Q: What does DFT (r2SCAN) give for Cr3CAs (Cmcm)?
A: The density is 6.41 g/cm³, the energy above competing phases is 57 meV/atom, the cohesive energy is 4.30 eV/atom and the states at Fermi level is 0.31 per eV per atom.

Q: What does DFT (r2SCAN) give for CoNiAl2 intermetallic (No. 225)?
A: The largest atomic moment is 1.07 μB, the magnetisation is 0.30 T, the size of the spin polarisation at Fermi level is 43 % and the lead of parallel spins over the best other order is 43 meV per magnetic atom.

Task: estimate the DFT (r2SCAN) result for RbNaFeO(PO4) (P21/m).
Answer: energy of formation -2.2 eV/atom

Q: What does r2SCAN+rVV10 give for the mercury scandium bromide Hg2ScBr5 (No. 12)?
A: The net moment is 0.0 μB/atom.